HSE06-D3(BJ)//r2SCAN+rVV10 run on (OH + H)/Si(100)-(2×1) at one pair per dimer with all OH along the same edge of the row, reaction O-H* + SiH3(NiPr2) → O-SiH3* + HNiPr2 (first ligand exchange), 1.18 nm² surface cell (remark: its k-points omit Γ, so the gap may be too wide) finished: calculated gap of the thin slab with its surface states (before the step) = 1.99 eV, highest occupied level of the slab (before the step, relative to vacuum) = -5.25 eV, lowest unoccupied level of the slab (before the step, relative to vacuum) = -3.26 eV, calculated gap of the thin slab with its surface states (at the transition state) = 1.95 eV, calculated gap of the thin slab with its surface states (after the step, with any gaseous product gone) = 1.99 eV, highest occupied level of the slab (after the step, with any gaseous product gone, relative to vacuum) = -5.28 eV
r2SCAN+rVV10 run on Ni_6 on clean TiN(100), adsorbed without reacting with the surface (remark: this method missed its lab check) finished: energy of the heaped or upright form less the flat-lying form = -0.52 eV
HSE06 on r2SCAN geometries run on amorphous InGaZnO₄ cooled from the melt at 3 K/ps, O atom (bonded to 4 In at 2.05 to 2.29 Å), defect-free, melt-quenched sample 4 (remark: such values missed their lab check; a learned potential made the glass) finished: quadrupole coupling C_Q of ¹⁷O = -1.72 MHz
HSE06 run on Al₂O₃ on indium-terminated (001) InAs, O atom (bonded to 1 Al at 1.76 Å and 2 In at 2.10 to 2.23 Å; 0.1 Å into the amorphous Al2O3 from the interface) in a stack (remark: one small model of the interface) finished: intrinsic-atomic-orbital (IAO) charge of O (ground state) = -0.86 e